{"formula": "vacancy-compensated Ni-doped ZrO2 (monoclinic, P21/c) with 6.25% Ni on cation sites and 3.12% vacancies on O sites", "case": "cell and ions relaxed to zero stress, single Zr30Ni2O62 SQS cell", "xc": "r2SCAN+rVV10", "effective number of nearest neighbors of Ni": 5.3, "average length of bonds to Ni [Å]": 2.053, "effective number of nearest neighbors of Zr": 6.6, "average length of bonds to Zr [Å]": 2.134, "effective number of nearest neighbors of O": 3.4, "average length of bonds to O [Å]": 2.131}
{"formula": "Ni:Hf0.5Zr0.5O2 in the antipolar Pbca phase, 6.25 cation% Ni, with compensating V_O on 3.12% of O sites", "case": "cell and ions relaxed to zero stress, single Hf15Zr15Ni2O62 SQS cell", "xc": "r2SCAN+rVV10", "effective number of nearest neighbors of Ni": 4.9, "average length of bonds to Ni [Å]": 2.061, "effective number of nearest neighbors of Hf": 6.6, "average length of bonds to Hf [Å]": 2.121, "effective number of nearest neighbors of Zr": 6.7, "average length of bonds to Zr [Å]": 2.145}
{"formula": "Ni-doped polar orthorhombic HfO2 (Pca2₁) with Ni on 3.12% of cation sites and charge-compensating vacancies on 1.56% of O sites", "case": "cell and ions relaxed to zero stress, single Hf31NiO63 SQS cell", "xc": "r2SCAN+rVV10", "effective number of nearest neighbors of Ni": 4.8, "average length of bonds to Ni [Å]": 2.037, "effective number of nearest neighbors of Hf": 6.7, "average length of bonds to Hf [Å]": 2.127, "effective number of nearest neighbors of O": 3.4, "average length of bonds to O [Å]": 2.124}
{"formula": "Ni:HfO2 in the antipolar Pbca phase, 6.25 cation% Ni, with compensating V_O on 3.12% of O sites", "case": "cell and ions relaxed to zero stress, single Hf30Ni2O62 SQS cell", "xc": "r2SCAN+rVV10", "effective number of nearest neighbors of Ni": 4.9, "average length of bonds to Ni [Å]": 2.062, "effective number of nearest neighbors of Hf": 6.7, "average length of bonds to Hf [Å]": 2.125, "effective number of nearest neighbors of O": 3.4, "average length of bonds to O [Å]": 2.122}